First-principles data

- ordered In<sub>0.5</sub>Al<sub>0.5</sub>N (R3m, no. 160): PBEsol+D3 computed electronic band gap 0.93 eV; vs measured: In0.5Al0.5N (alloy, wurtzite, P63mc): optical gap 2.56 eV (film, sputtered on sapphire, degenerate n-type 10^20-10^21 cm-3, Burstein-Moss shifted)
- Bi<sub>2</sub>Mg<sub>2</sub>Sr (I4/mmm, no. 139), +1% biaxial strain in the (001) plane: r2SCAN volume per atom 31.6 A^3/atom
- Sn<sub>2</sub>Cd<sub>2</sub>MgTe<sub>5</sub> (I-4m2, no. 119): HISS conduction-band effective mass 1.37 mₑ
- In<sub>2</sub>CdSiAs<sub>3</sub>P (Cm, no. 8): PBEsol volume per atom 25.1 A^3/atom